Platinum replacing aluminum (Pt_Al) in AlN (charge 0, spin 3/2, about C3v symmetry, nucleus: N with 3 Al at 1.87 to 1.88 Å and 1 Pt at 2.09 Å, 2.09 Å from the atom with the most spin, mean of 3 alike) was studied in HSE06, where its ¹⁴N principal hyperfine coupling constant (smallest in magnitude) equals 4.03 MHz, its ¹⁴N HFC principal value A_ii (second largest in magnitude) equals 4.68 MHz, its largest-magnitude principal component of the nitrogen-14 hyperfine interaction equals 13.8 MHz and its core polarisation term of the ¹⁴N isotropic HFCC equals -4.72 MHz.
Within HSE06, beryllium replacing boron neighboring silicon replacing boron (Be_B–Si_B) in h-BN (at the measured lattice, charge +1, spin 1/2, about C1 symmetry, nucleus: N with 3 B at 1.44 to 1.48 Å, 2.51 Å from the atom with the most spin) is found to have a ¹⁴N principal hyperfine coupling constant (smallest in magnitude) of -0.60 MHz, a ¹⁴N HFC principal value A_ii (second largest in magnitude) of -1.07 MHz, a largest-magnitude principal component of the nitrogen-14 hyperfine interaction of 8.39 MHz and a core polarisation term of the ¹⁴N isotropic HFCC of -3.17 MHz.
Within HSE06, lithium replacing gallium neighboring silicon replacing gallium (Li_Ga–Si_Ga) in GaN (charge 0, spin 1/2, about Cs symmetry, nucleus: N with 4 Ga at 1.95 Å, 3.0 Å from the atom with the most spin) is found to have a ¹⁴N principal hyperfine coupling constant (smallest in magnitude) of 1.40 MHz, a ¹⁴N HFC principal value A_ii (second largest in magnitude) of 1.44 MHz, a largest-magnitude principal component of the nitrogen-14 hyperfine interaction of 8.94 MHz and a core polarisation term of the ¹⁴N isotropic HFCC of -2.40 MHz.